crystal; case; method; remark; result
Ge–Ge bond cleavage in the SiGe cluster model Ge(GeH3)(SiH3)(OH)-GeH3 by F⁻ in aqueous solution; 3 additional explicit water molecules, 1 M etchant, direct pathway without adduct formation; r²SCAN-D4/SMD//B3LYP-D4; "this method missed its lab check; ωB97M-V's barriers for Ge and SiGe are far above those from measured etch rates"; "ΔG‡(25 °C, largest rise from reactants or any earlier minimum) 120.0 kJ/mol; lg(k/s⁻¹) per bond from Eyring theory at 25 °C and c(etchant) = 1 mol/L -8.2"
amorphous indium-zinc oxide (5:1 In:Zn); "O atom (neighbours Zn at 1.98 Å (which has 4 O), In at 2.09 Å (6 O), In at 2.14 Å (4 O), In at 2.58 Å (5 O); 3.72 Å from the defect) at an O vacancy holding two H (charge 0; as two H on metals; the missing O was bonded to 4 In and 1 Zn; nearest metals Zn at 1.7 Å, In at 2.4 Å, In at 2.6 Å, In at 2.7 Å and In at 2.7 Å)"; r²SCAN; "not checked against measurements; a learned potential made the glass; with the core hole its sign may differ"; "initial-state O 1s core-level binding energy shift relative to the O average in the defect-free film 0.02 eV; initial-state chemical shift of the O 1s XPS binding energy from the same atom's defect-free value 0.43 eV"
polar Pca2₁ phase of HfO2 with 6.25 cat.% Gd and compensating vacancies on 1.56% of O sites; (111) thin film under 0% biaxial strain, one quasirandom Hf30Gd2O63 supercell; PBEsol; not checked against measurements; "tr(ε^S)/3 (static, relative) 22.6; static dielectric constant normal to the film at fixed strain 22.4; average high-frequency dielectric constant ε∞ 5.08; static dielectric constant along the long a axis at fixed strain 20.0; constant-strain static dielectric constant, b-axis component 24.4; static dielectric tensor component ε33 at fixed strain, with 3 along the polar axis c 23.4"
Si; substitutional magnesium, charge 0, spin 1, about C3v symmetry, nucleus: Si with 4 Si at 2.34 to 2.36 Å, 3.69 Å from the atom with the most spin, mean of 3 alike; HSE06; the isotropic part lacks core polarization; "²⁹Si principal hyperfine coupling constant (smallest in magnitude) -4.00 MHz; middle principal silicon-29 HFC value by magnitude -4.17 MHz; largest-magnitude principal component of A(²⁹Si) -9.85 MHz"